DFT results

HSE06 ΔSCF on r2SCAN+rVV10 geometries run on ZrO₂(1̄11) (monoclinic, clean surface), surface Zr atom (bonded to 6 O, and to F of the adsorbate; 0.9 Å below the adsorbate-free surface's top heavy atom; one of 2 alike) beside intact adsorbed octafluorocyclobutane, θ = 0.75 nm⁻² (remark: its lab check passed, but had no case like this; its calibration, in a metal, may not carry over; less sure for a transition metal in a compound) finished: Zr 3d5/2 binding energy (referenced to the vacuum level of the adsorbate-free surface, calibrated to one measured line) = 186.73 eV